Calculated properties

Q: What does PET-OMAD-S (machine-learned potential) give for the Y-Ir-In compound Y2Ir2In [#71] (+3% (100) biaxial strain, out-of-plane dimension fixed)?
A: The lowest optical phonon at the zone centre (negative if imaginary) is 74.45 cm⁻¹.

Task: estimate the DFT (r2SCAN) result for ordered Sc0.25Ga0.25Al0.5N [#111] (+1.5% equibiaxial strain in (001)).
Answer: lowest optical phonon at the zone centre (negative if imaginary) 209.3 cm⁻¹, mean lattice thermal conductivity at 300 K 67.43 W/(m K), lattice thermal conductivity across the c axis at 300 K 68.29 W/(m K), lattice thermal conductivity along the c axis at 300 K 65.71 W/(m K) and mean lattice thermal conductivity at 300 K with a single isotope of each element 68.98 W/(m K)

Q: What does DFT-PBEsol give for the strontium scandium indium oxide Sr2Sc3InO8 [#8] (+0.75% equibiaxial strain in (100))?
A: The lowest optical phonon at the zone centre (negative if imaginary) is 79.49 cm⁻¹.

Q: What does DFT-PBEsol give for the strontium silver rhodium hydride SrAgRhH6 [#216]?
A: The lowest optical phonon at the zone centre (negative if imaginary) is -183.1 cm⁻¹, the mean electronic relative permittivity is 5.603, the long-wavelength refractive index (mean over directions) is 2.367 and the birefringence (extraordinary less ordinary index) is 0.000.